HSE06 predicts that In$_2$BiO$_5$ (No. 15) (remark: doubtful: the average over energy may be far from the value at the Fermi level itself, and can even change the other way) has a density of states within about 0.4 eV of the Fermi level of 0.180 states/eV per atom.
LDA gives Mn4GeS8 (F-43m) a magnetic moment of 1.09 μB per atom.
LDA gives the (001) surface of K2TlBr3 (Immm) (13.9 Å film) an ionization energy of 5.25 eV.
TASK predicts that the Ag$_{\mathrm{Pd}}$ defect in PdNiCuSn (No. 47) (25% Ag) has a density of states within about 0.4 eV of the Fermi level of 0.413 states/eV per atom.
PBEsol predicts that RuRhAl2 (P4/mmm) (remark: doubtful: it relaxed to a cell whose proportions differ from the given one's by over 8%) has a bulk modulus of 216 GPa.
HSEsol predicts that the Cl$_{\mathrm{S}}$ defect in Zr$_3$S (No. 63) (1 in 6) has a density of states within about 0.4 eV of the Fermi level of 0.511 states/eV per atom.
MACE-MPA-0 (machine-learned potential) gives the (010) surface of zinc oxide (No. 61) (9.6 Å film) a surface energy of 0.71 J/m².
PBEsol+D3(BJ)-ATM gives Np$_2$Rh$_2$In (No. 127) a density of states within about 0.2 eV of the Fermi level of 2.644 states/eV per atom, a spin polarisation near the Fermi level of 70.95 % and a largest spin moment on one atom of 3.094 μB.
rVV10 predicts that a two-dimensional (2D) nanosheet of Ti$_2$Sn$_2$SSe$_7$ (No. 8) (1 layer) has a cleavage energy of 0.38 J/m².
optPBE-vdW predicts that the (110) surface of TmHg (No. 221) (5.2 Å film) has a work function of 3.51 eV.
r²SCAN gives Ni$_2$Co$_8$Pt (No. 12) a density of states within about 0.4 eV of the Fermi level of 0.847 states/eV per atom, a spin polarisation near the Fermi level of -69.72 % and a largest spin moment on one atom of 1.990 μB.
SevenNet-0 (machine-learned potential) gives Y$_3$As$_2$Bi (No. 164) a lowest optical phonon at the zone centre (negative if imaginary) of 67.47 cm⁻¹.
HSE06 predicts that BaGdO$_2$ (No. 166) has a density of states within about 0.2 eV of the Fermi level of 0.238 states/eV per atom, a spin polarisation near the Fermi level of 0.44 % and a largest spin moment on one atom of 6.968 μB.
LDA predicts that the (100) surface of CaNi$_2$P$_4$ (No. 70) (5.1 Å film) has a work function of 4.53 eV.
PBEsol gives CaMnF$_6$ (No. 12) a formation energy of -2.98 eV per atom.
r²SCAN+SOC gives the C$_{\mathrm{S}}$ defect in NiAs-type titanium monosulfide (1 in 18) a density of states within about 0.4 eV of the Fermi level of 0.632 states/eV per atom.
HSE12s gives a (001) film of In2Se (about 9 Å thick, with Tl for the outermost In) a theoretical band gap of 0.00 eV.
HSE03 predicts that the Au$_{\mathrm{Pd}}$ defect in a sheet of PdGeS$_3$ (1 in 4) (remark: doubtful) has a theoretical widest gap near the Fermi level of 0.672 eV, a net spin moment of the cell of 0.000 μB and a largest spin moment on one atom of 0.000 μB.
HSE12 gives the As$_{\mathrm{N}}$ defect in Al$_2$NP (No. 26) (1 in 16) a theoretical widest gap near the Fermi level of 1.740 eV and a theoretical gap between filled and empty levels of 1.740 eV.
r²SCAN predicts that the (110) surface of ZrPtIn (No. 216) (4.5 Å film) has a work function of 4.33 eV.
rVV10 predicts that NbW$_2$Mo$_2$S$_{10}$ (No. 8) has a volume of 18.7 Å³ per atom.
HSE12s predicts that KLiCu$_2$Br$_4$ (No. 23) has a theoretical smallest direct gap of 4.605 eV.
BLYP+U predicts that Lu$_2$VBiO$_8$ (No. 82) (remark: doubtful: it includes the strain energy of another functional's geometry) has an energy of mixing from LuVO4 and LuBiO4 in the I41/a structure of 22.54 meV/atom.
PBEsol predicts that a neutral In-on-Y antisite in YCoIn5 (P4/mmm) (28-atom cell) has a density of states within about 0.4 eV of the Fermi level of 0.467 states/eV per atom.
rev-vdW-DF2 gives the (100) surface of YCuSb$_2$ (No. 129) (8.5 Å film) (remark: doubtful: it includes the strain energy of another functional's geometry) a surface energy of 0.95 J/m².
MACE-MPA-0 (machine-learned potential) gives the Va$_{\mathrm{Ti}}$ (q = 0) defect (site 2 of 3) in ZrTi$_3$Sb$_2$P$_2$ (No. 156) (32-atom cell, from the pure elements) a formation energy of 2.47 eV.
r²SCAN gives the Sb$_{\mathrm{Mg}}$ defect in Ca$_2$MgS$_3$ (No. 164) (1 in 4) (remark: doubtful: the moment doesn't fit the electron count, so bands are partly filled on this k-mesh) a net spin moment of the cell of 0.739 μB and a largest spin moment on one atom of 0.226 μB.
HSE06 predicts that Mg$_2$Al$_3$GaS$_4$Se$_4$ (No. 1) has a mean distance from Al to its 4 nearest neighbours of 2.330 Å.
PBEsol predicts that the Gd$_{\mathrm{La}}$ defect in lanthanum tantalate (No. 36) (1 in 4) has a lattice constant a of 3.882 Å, a lattice constant b of 14.74 Å, a lattice constant c of 5.539 Å, a mean distance from the doped site to its 9 nearest neighbours of 2.595 Å and a change in volume per atom of -2.085 %.
r²SCAN predicts that the (001) surface of UB$_2$C (No. 51) (12.2 Å film) has a density of states within about 0.2 eV of the Fermi level of 1.006 states/eV per atom.
HSE06 gives the Sr$_{\mathrm{i}}$ (q = 0) defect in SrScPd$_2$Al (No. 119) (25-atom cell, from the pure elements) (remark: doubtful: it includes the strain energy of another functional's geometry) a formation energy of 3.80 eV.
MACE-MPA-0 (machine-learned potential) predicts that TaMo$_2$Si$_4$ (No. 38) has a shear modulus (Hill average) of 154.0 GPa, a Young's modulus (Hill average) of 388.6 GPa, a highest zone-centre vibration of the computed cell of 389.8 cm⁻¹, an energy of mixing from Mo3Si4 and Ta3Si4 in the I4/mmm structure of -11.45 meV/atom, a Poisson's ratio (Hill average) of 0.261 and a longitudinal speed of sound in a polycrystal of 7.670 km/s.